Calculated properties

Task: estimate the r2SCAN result for AlBr3 (P21/c).
Answer: a 7.584 angstrom, length of lattice vector b 7.207 angstrom and lattice parameter c 10.445 angstrom